crystal; space group; functional; remark; Ce3GaN–Ce3GaO mixing energy (Pm-3m endmembers as reference) [meV per atom]
Ga2Ce6ON; #225; HSE06 hybrid DFT; doubtful; -18.87